With DFT-HSE06, we obtain for orthorhombic RuCo2Cu4Au2 (space group Immm, #71) (remark: doubtful: it includes the strain energy of another functional's geometry) an energy of mixing from RuCu4Au4 and RuCo4Cu4 in the I4/mmm structure of -38.92 meV/atom.